DFT results

| formula | space group | system | functional | remark | result |
|---|---|---|---|---|---|
| MoF6 at Si-terminated MoSi2(112) (tetragonal polymorph) precovered by 6.5 CH3 per nm² | - | simulation cell of 1.24 nm² in the surface plane | RPBE//rev-vdW-DF2 | the same calculation in rev-vdW-DF2 missed its lab check on clean surfaces; the surface itself rearranges; the layer rearranges into a higher form than its reference, and a lower one may exist; a ligand has nearly left the adsorbed molecule; the layer has a lower arrangement that the search missed; may include a further rebuilding of the surface | change in adsorption energy relative to the clean surface (positive = weaker binding) 2.10 eV |
| the reaction Ir(EtCp)(cod)* + O* → Ir(cyclo[CH2CH2CHCHCH2CHCHCH])(EtCp)* + OH* on Ir(100) | - | cod: 1,5-cyclooctadiene | r²SCAN+rVV10//rev-vdW-DF2 | the same calculation in rev-vdW-DF2 missed its lab check | activation barrier with respect to the separately adsorbed reactants 1.02 eV |
| clean GaAs(001)-β2(2×4) | - | reaction PH2C(CH3)3(g) → PHC(CH3)3* + H* (dissociative adsorption) at the two atoms of one dimer (bare As and bare As), the dimer is a top one, 2.55 nm² cell | r²SCAN+rVV10 | the adsorbed state is at another site | ΔZPE‡ (transition state minus adsorbed state) -0.05 eV; change in zero-point energy on adsorption, before reaction 0.02 eV |
| gas-phase ligand exchange between ReF6 and BH3 to form ReHF5 and BH2F | - | - | PBE0-D3(BJ)//ωB97X-D3(BJ) | not checked against measurements; strong spin-orbit coupling is left out | transition-state enthalpy at 298 K relative to the separated reactants, doublet path, step 1 of 2 25.3 kJ/mol |
| fluorine-passivated wurtzite ZnO(10-10) with 11.9 fluorine atoms per nm² | - | ligand transfer F* + Sn(CH3)4 → CH3* + SnF(CH3)3, which hands CH3 to a top Zn atom (originally bonded to 4 F and 1 O), lateral cell area of 1.34 nm² | rev-vdW-DF2//r²SCAN+rVV10 | not checked against measurements; the surface is metastable, as it has a lower form | energy of the deepest well located, relative to the separated reactants -0.63 eV; energy change from the most tightly bound state found to the separated products 1.02 eV |
| H–Ge(111) (one H on each surface Ge) | - | ordered monolayer of the alkyne C6H10 (Ge-H* + R-C≡CH → Ge-CH=CHR*, R = butyl) | optB88-vdW on rev-vdW-DF2 geometries | this kind of calculation missed its lab check | energetically most favourable coverage on a per-molecule basis, of 3.61 and 4.81 4.81 molecules/nm² |
| amorphous SiO2 with 4.1 OH/nm² | - | reaction O-H* + O-Ni(iPr-amd)* → (O)2Ni* + HiPr-amd (later ligand exchange; following O-H* + Ni(iPr-amd)2 → O-Ni(iPr-amd)* + HiPr-amd; the grafted Ni is bonded to one O of the surface; iPr-amd = N,N'-diisopropylacetamidinato), 1.45 nm² slab cell | rev-vdW-DF2//r²SCAN+rVV10 | r2SCAN+rVV10 missed its lab check on barriers; may be largely strain; one patch of a glass that a learned potential made | activation barrier 0.51 eV; activation energy of the reverse reaction starting from the adsorbed products 0.67 eV; overall reaction barrier, maximum energy rise from any state to a subsequent state, including product desorption 2.25 eV |
| HF2⁻-mediated Si–Ge bond breaking with NH4⁺ participation in the SiGe model compound Si(GeH3)3-GeH3 in water | - | 3 extra explicit H2O, [preassociated etchant] = 1 M, direct route, no adduct | PBE0-D3(BJ)/SMD//B3LYP-D4 | this method missed its lab check; ωB97M-V's barriers for Ge and SiGe are far above those from measured etch rates | ΔG‡ at 25 °C (maximum rise in G from the reactants or any prior minimum) 120.7 kJ/mol; log10 of the Eyring rate constant per bond (s⁻¹) at 25 °C and 1 M preassociated etchant -8.3 |
| fluorite CeO2 | - | Sc_Ce, spin magnetic moments of 2 and 1 μB in charge states +1 and 0, respectively | r2SCAN | the same atoms are lower as another defect; such energies were too low in their lab check | vertical emission energy for radiative capture of an electron by the defect in charge state +1 1.08 eV; vertical excitation energy from the VBM to the defect level, initial charge state +1 1.15 eV |
| surface Al(C2H5)3 splitting into Al(C2H5)2 and C2H5, all adsorbed, on Al/Sc-terminated Al3Sc(111) precovered with 2.5 acac per nm² | - | 2.03 nm² cell, acac: acetylacetonate | harmonic transition-state theory on RPBE//rev-vdW-DF2 | the layer rearranges into a higher form than its reference, and a lower one may exist; may be too fast, as any rise to the separated fragments isn't counted; the reactant is unbound in this method, so this means little | log10 of the forward rate constant in s⁻¹ at 200 °C 1.7; log10 of the forward rate constant in s⁻¹ at 300 °C 3.6; log10 of the forward rate constant in s⁻¹ at 400 °C 4.9 |
| a-InZnO (In:Zn = 5:1) | - | In atom (bonded to 5 O; 3.58 Å from the defect) at interstitial H (charge +1; as a hydroxyl; nearest metals Zn at 2.4 Å, In at 2.6 Å, In at 2.7 Å, In at 3.0 Å and In at 3.1 Å) | LAK on r²SCAN geometries | such values missed their lab check, which had only other elements; a learned potential made the glass; the sign means little, as η is near 1 | C_Q(¹¹⁵In) 180 MHz |
| interstitial Pd in amorphous Ta4N | - | seeded in the largest open-volume sites and relaxed, site-averaged | PBEsol on r²SCAN geometries | not checked against measurements; a learned potential made the glass | solution energy relative to bulk Pd -0.75 eV |
| ordered AlSb0.125As0.875 | F-43m, No. 216 | Cl_Sb, atomically ordered alloy | DD-RSH-CAM | a further charge may be stable | maximum stable charge state 2 e; minimum stable charge state 0.00 e |
| an extra Au atom in organosilicate glass (SiCOH) with CH2 as a quarter of its bridges | - | charge 0, mean over cells' lowest sites | r2SCAN | not checked against measurements; the glass is a bond-switching model | solution energy relative to bulk Au 2.94 eV; solution energy relative to a free gold atom -0.49 eV |
| Al(CH3)3* → Al(CH3)2* + CH3* on Ru(0001) precovered with 11.8 F atoms/nm² | - | simulation cell of 1.02 nm² in the surface plane | optB88-vdW//rev-vdW-DF2 | the same calculation in rev-vdW-DF2 missed its lab check on clean surfaces' barriers; it may split as it lands; no saddle, as the path falls straight to the products; the top lies below the separated reactants or products | peak energy of the proposed reaction pathway with respect to the adsorbed reactant -0.27 eV |
| amorphous In-Ga oxide (In:Ga = 2:1) | - | O atom (bonded to 1 In and 2 Ga; 2.49 Å from the defect) at interstitial H (charge -1; as H on metal; nearest metals In at 1.8 Å, Ga at 2.5 Å, Ga at 2.8 Å, Ga at 2.9 Å and Ga at 3.0 Å) | r2SCAN | not checked against measurements; a learned potential made the glass; usually not the lowest form at this charge; includes a lasting rearrangement of the glass; without the cell's charged background, about 0.2 eV higher per unit of positive charge; with the core hole its sign may differ | O 1s binding energy shift in the initial-state approximation, relative to the O mean in the pristine film -0.14 eV; O 1s binding energy shift in the initial-state approximation, relative to the same atom without the defect 0.51 eV |